r2SCAN predicts that Co9LaSc2 (R-3m, No. 166) has a site moments (La) of -0.25 μB and a site moments (Sc) of -0.44 μB.
r2SCAN gives MgFe2Pd8 (C2/m) a site moments (Fe) of 3.49 μB.
r2SCAN predicts that Ti2AgAl3 (R-3m) has a site moments (Ti) of 0.77 μB.
r2SCAN gives La3NiSr (Pm-3m, No. 221) a site moments (Sr) of 0.10 μB, a site moments (La) of 0.03 μB and a site moments (Ni) of 0.13 μB.
r2SCAN gives Ga6Gd2Tc (Fm-3m, No. 225) a site moments (Tc) of 1.03 μB.
r2SCAN+rVV10 predicts that K3Pu3S8Sb (R-3m, No. 166) has a site moments (Pu) of 4.51 μB.
r2SCAN predicts that NiPt6Sb (Fmmm) has a site moments (Ni) of 0.79 μB.
r2SCAN gives Ti4SnBi (C2/m) a site moments (Bi) of -0.03 μB.
r2SCAN+rVV10 gives Br2Cl4K (I-42d, No. 122) a site moments (Br) of 0.14 μB and a site moments (Cl) of 0.10 μB.
r2SCAN+rVV10 predicts that CeK3S6U2 (C2/m, No. 12) has a site moments (Ce) of 1.08 μB and a site moments (U) of 2.54 μB.
r2SCAN+rVV10 predicts that ScTe (P-6m2, No. 187) has a site moments (Sc) of 0.46 μB.
r2SCAN+U predicts that Cs3F7Mn (P4/mbm, No. 127) has a site moments (Mn) of 2.50 μB.